Calculated properties

compound & space group & functional & p-type DOS effective mass m$_{d}$* at the G₀W₀ level [mₑ] \\
\hline
Cs5Te3 & I4/m & G0W0@r2SCAN, with spin-orbit coupling where it matters, at 300 K & 6.13 \\
SnCdAg$_{2}$Te$_{4}$ & I$\bar{4}$2m, tetragonal & G0W0@r2SCAN, with spin-orbit coupling where it matters, at 300 K & 0.36 \\